Compound, Symmetry, Case, Method, Remark, Result
hexagonal Zr3CoNi2Al3, P-62m, "(10-10) facet, 11.7 Å thick", MS-B86bl, doubtful: it includes the strain energy of another functional's geometry, surface energy γ 2.14 J/m2
Ba4CaTe5, R-3m, -, r2SCAN+SOC, doubtful: it includes the strain energy of another functional's geometry, E_f -2.06 eV atom⁻¹